Fm-3m Ca(111) on P3121 IrGe4(0001) by r2SCAN+rVV10 => work of separation 2.32 J/m², shortest distance across 2.75 Å, contact potential -1.61 eV
BaWO₄ (001) (I4₁/a) grown on BAs (110) (F4̄3m) by r2SCAN+rVV10 => work of separation 0.454 J/m², shortest distance across 1.45 Å, interface dipole -1.05 eV
TaN (101̄0) (P6̄m2) grown on Ba₂Nb₅O₉ (001) (P4/mmm) by r2SCAN+rVV10 => work of separation 2.06 J/m², shortest distance across 2.17 Å, contact potential 2.32 eV
WC (112̄0) (P6̄m2) grown on FeNi₃ (111) (Pm3̄m) by r2SCAN+rVV10 => work of separation 4.45 J/m², shortest distance across 1.95 Å, contact potential -0.420 eV
RuSe₂ (100) (Pa3̄) grown on Ba₂SnO₄ (001) (I4/mmm) by r2SCAN+rVV10 => work of separation 0.462 J/m², shortest distance across 3.36 Å, interface dipole 0.972 eV
VN (100) (Fm3̄m) grown on NdMg₂ (100) (Fd3̄m) by r2SCAN+rVV10 => work of separation 1.54 J/m², shortest distance across 2.23 Å, contact potential 0.660 eV
In (110) (I4/mmm) grown on YMg (110) (Pm3̄m), lattice match 3 by r2SCAN+rVV10 => work of separation 2.02 J/m², shortest distance across 3.01 Å, contact potential 0.386 eV
AgAlTe₂ (110) (I4̄2d) grown on ZrSiO₄ (110) (I4₁/amd) by r2SCAN+rVV10 => work of separation 0.569 J/m², shortest distance across 1.81 Å, interface dipole 0.325 eV
Fm-3m Rh(111) on P-31m SrSb2O6(11-20) by r2SCAN+rVV10 (remark: this method failed a lab check: work of separation) => work of separation 1.93 J/m²
Fd-3m CoAl2O4(110) on Fd-3m MgAl2O4(110) by r2SCAN+rVV10 => work of separation 4.81 J/m², shortest distance across 1.91 Å, interface dipole 1.03 eV
Im-3m Ta(110) on P6/mmm Li3N(10-10) by r2SCAN+rVV10 (remark: this method failed a lab check: work of separation) => work of separation 1.74 J/m²
ZrO₂ (001) (P4₂/nmc) grown on SnO₂ (100) (P4₂/mnm) by r2SCAN+rVV10 => work of separation 1.95 J/m², shortest distance across 2.00 Å, interface dipole -0.648 eV
SnO₂ (100) (P4₂/mnm) grown on BaO (100) (Fm3̄m) by r2SCAN+rVV10 => work of separation 0.618 J/m², shortest distance across 2.88 Å, interface dipole 2.41 eV
ScAl₃ (110) (Pm3̄m) grown on HgF₂ (110) (Fm3̄m) by r2SCAN+rVV10 (remark: this method failed a lab check: work of separation) => work of separation 4.06 J/m²
Re (0001) (P6₃/mmc) grown on CuInSe₂ (101) (I4̄2d) by r2SCAN+rVV10 (remark: this method failed a lab check: work of separation) => work of separation 1.83 J/m²
Fm-3m LiCl(100) on R-3c RhF3(01-12) by r2SCAN+rVV10 => work of separation 1.16 J/m², shortest distance across 1.93 Å, interface dipole -0.971 eV
P63/mmc PtSn(10-10) on P-3m1 La2O2Se(01-11) by r2SCAN+rVV10 (remark: this method failed a lab check: work of separation) => work of separation 0.683 J/m²
MgCN₂ (011̄2) (R3̄m) grown on GaTe (201̄) (C2/m) by r2SCAN+rVV10 => work of separation 0.237 J/m², shortest distance across 3.20 Å, interface dipole 0.0900 eV
Au (100) (Fm3̄m) grown on Ba₂SnO₄ (001) (I4/mmm) by r2SCAN+rVV10 (remark: this method failed a lab check: work of separation) => work of separation 0.750 J/m²
Ag₂BaS₂ (0001) (P3̄m1) grown on SrSe (100) (Fm3̄m) by r2SCAN+rVV10 => work of separation 0.702 J/m², shortest distance across 2.69 Å, interface dipole 0.756 eV
Fe₃Si (110) (Fm3̄m) grown on SiGe (110) (F4̄3m) by r2SCAN+rVV10 (remark: this method failed a lab check: work of separation) => work of separation 3.12 J/m²
K (111) (Im3̄m) grown on Y₃TaO₇ (110) (C222₁) by r2SCAN+rVV10 (remark: this method failed a lab check: work of separation) => work of separation 0.599 J/m²
R-3m GeSb2Te4(0001) on P63/mmc WS2(0001), fit 2 by r2SCAN+rVV10 => work of separation 0.273 J/m², shortest distance across 3.54 Å, interface dipole -0.0797 eV
V₃S (110) (I4̄2m) grown on YH₂ (110) (Fm3̄m) by r2SCAN+rVV10 => work of separation 1.96 J/m², shortest distance across 1.82 Å, contact potential 2.32 eV